Compound & Space group & System & Method & Remark & Result \\
\hline
tetragonal barium iron carbide BaFe$_2$C$_2$ & I4/mmm, No. 139 & - & BLYP & - & mean atomic volume 15 Å^3/atom \\
Pd6FeCoAg4 & I4/mmm & - & DFT (PBEsol) & not the ground state & ΔE$_{mix}$ vs. P4/mmm Pd$_3$FeAg$_2$ and P4/mmm Pd$_3$CoAg$_2$ -6.036 meV atom⁻¹; Poisson's ratio (Voigt–Reuss–Hill average) 0.348; longitudinal wave velocity of the polycrystalline aggregate 4.654 km s⁻¹; transverse wave speed c$_T$ in a polycrystalline solid 2.249 km s⁻¹; elastic Debye temperature θ$_D$ 307.4 K \\
NiAs-type TiAs & P63/mmc & at 2 GPa & r2SCAN meta-GGA & - & ρ$_{ab}$ (phonon-limited, 300 K) 46.93 μΩ-cm; 300 K lattice-scattering resistivity along c 20.76 μΩ-cm; λ$_e$-ph 0.334; mean free path l$_e$ of conduction electrons at 300 K 4.162 nm \\
orthorhombic Na$_5$H$_4$Cl & Immm, No. 71 & - & DFT (PBEsol) & - & mean atomic volume 16 Å^3/atom \\
orthorhombic GeCu$_2$O$_4$ & Fddd, No. 70 & (110)-plane biaxial strain: -1% & DFT (PBEsol) & doubtful: it relaxed to a cell whose proportions differ from the given one's by over 8% & net magnetic moment μ 0.0 μB per atom \\
cubic gold vanadium telluride Au$_3$VTe$_4$ & P-43m, No. 215 & - & DFT (PBEsol) & - & harmonic average of the effective mass of holes over crystal directions 0.271 m0; Voigt–Reuss–Hill shear modulus 12.86 GPa; Young's modulus (Voigt–Reuss–Hill average) 33.32 GPa; elastic stiffness constant C$_{11}$ 45.24 GPa; elastic stiffness constant C$_{12}$ 18.16 GPa \\
orthorhombic manganese osmium silicide Mn$_2$OsSi & Pmmm, No. 47 & (100)-plane biaxial strain: +1.2% & DFT (PBEsol) & doubtful & mean atomic volume 12 Å^3/atom \\
rhombohedral rubidium gold iodide Rb$_2$AuI & R-3m, No. 166 & - & DFT (PBEsol) & - & incompressibility 11 GPa \\
rhombohedral Cd$_3$MgS$_2$Se$_2$ & R3m, No. 160 & - & MS-PBEl & - & mean atomic volume 27 Å^3/atom \\
rhombohedral indium scandium oxide InScO$_3$ & R3c, No. 161 & - & DFT-LDA & doubtful: it includes the strain energy of another functional's geometry & E$_{form}$ -2.9 eV per atom \\
Bi2STeCl2 & P3m1 & - & MGGAC & - & electron effective mass 0.53 m0 \\
rhombohedral cadmium tin sulfide CdSnS$_3$ & R-3, No. 148 & - & DFT-LDA & - & incompressibility 73 GPa \\
monoclinic Ga$_2$AlAsS$_3$ & Cm, No. 8 & - & DFT-LDA & - & mean atomic volume 21 Å^3/atom \\
tetragonal InB$_4$P$_3$As$_2$ & I-4m2, No. 119 & - & r2SCAN meta-GGA & - & calculated VBM–CBM gap 0.0 eV \\
rhombohedral In$_4$Se$_3$S & R3m, No. 160 & (0001)-plane biaxial strain: -1% & rVV10 & without LO-TO splitting & maximum zone-center phonon frequency (no LO-TO splitting) 252 cm^-1 \\
orthorhombic TiGeSi & Cmmm, No. 65 & using the WGeSi cell parameters & WC & - & density of states N(E) averaged over approximately E$_F$ ± 0.2 eV 0.828 states/eV per atom \\
monoclinic RbSiH$_2$ & C2, No. 5 & (100)-plane biaxial strain: +2% & PET-MAD-S 1.6+D3(BJ) (machine-learned potential) & - & mean atomic volume 25 Å^3/atom \\
tetragonal Pt-Au-Zn compound Pt$_2$AuZn$_3$ & P4/mmm, No. 123 & - & r2SCAN meta-GGA & - & length of lattice vector a 2.854 Å; c-axis lattice parameter 10.81 Å; mass density 14.77 g/cm3; avg. NN distance r$_{NN}$ 2.675 Å; shortest Au nearest-neighbour distance 2.806 Å; distance from gold to the furthest atom in its first coordination sphere 2.854 Å \\
BaMg2In2 & I4/mmm & on the lattice of BaMg2Au2 & PET-MAD-S 1.6 (machine-learned potential) & without LO-TO splitting & maximum zone-center phonon frequency (no LO-TO splitting) 273 cm^-1 \\
monoclinic Mg$_2$Ge$_2$PSb$_3$ & C2, No. 5 & - & HSE06 hybrid DFT & - & E$_{form}$ -0.2 eV per atom \\
monoclinic lithium lanthanum niobium oxide LiLa$_2$NbO$_6$ & P2$_1$/c, No. 14 & (001)-plane biaxial strain: -1% & DFT (PBEsol) & - & low-frequency dielectric constant 32 \\
tetragonal Y$_2$VSbO$_8$ & I-4m2, No. 119 & - & DFT (PBEsol) & - & elastic Debye temperature θ$_D$ 443.5 K \\
rhombohedral Sn$_2$Ge$_2$SSe$_3$ & R3m, No. 160 & - & vdW-DF-cx & - & calculated min. direct gap 0.363 eV \\
cubic scandium zirconium oxide ScZr$_3$O & Pm-3m, No. 221 & - & DFT (PBEsol) & - & E$_{form}$ -1.2 eV per atom \\
SnSiGe2 & R3m & +1.5% biaxial strain in the (0001) plane & DFT (PBEsol) & - & density of states N(E) averaged over approximately E$_F$ ± 0.2 eV 0.055 states/eV per atom; strain energy E$_s$ 4.545 meV atom⁻¹; average in-plane stress (tensile positive) 2.032 GPa \\
rhombohedral molybdenum vanadium sulfide MoV$_2$S$_6$ & R-3, No. 148 & - & SCAN+rVV10 & - & calculated VBM–CBM gap 0.0 eV \\
hexagonal niobium selenide NbSe & P6$_3$/mmc, No. 194 & - & r2SCAN meta-GGA & - & mass density 8.002 g/cm3; avg. NN distance r$_{NN}$ 2.642 Å; length of lattice vector a 3.433 Å; c-axis lattice parameter 6.989 Å; avg. NN distance at the Se site (6 neighbors) 2.642 Å \\
trigonal manganese iron hafnium antimonide MnFe$_2$Hf$_3$Sb$_6$ & P-31m, No. 162 & - & DFT (PBEsol) & - & calculated VBM–CBM gap 0.0 eV \\
monoclinic MgB$_2$SeS$_3$ & Cm, No. 8 & +2.25% (100) biaxial strain, out-of-plane dimension fixed & HSE06 hybrid DFT & without LO-TO splitting & maximum zone-center phonon frequency (no LO-TO splitting) 783 cm^-1 \\
half-Heusler ZrPdSn & - & (111)-plane biaxial strain: +2% & PET-MAD-S 1.6 (machine-learned potential) & without LO-TO splitting & maximum zone-center phonon frequency (no LO-TO splitting) 199 cm^-1 \\
orthorhombic barium strontium oxide Ba$_3$SrO$_4$ & Cmmm, No. 65 & - & MACE-MPA-0 (machine-learned potential) & - & E$_{form}$ -2.6 eV per atom \\
monoclinic zinc cadmium tin oxide ZnCdSn$_3$O$_8$ & Cm, No. 8 & under uniaxial strain of +0.5% in the [010] direction & DFT (PBEsol) & - & lowest optical-branch frequency at the BZ center (negative for an imaginary mode) 95.83 cm^-1 \\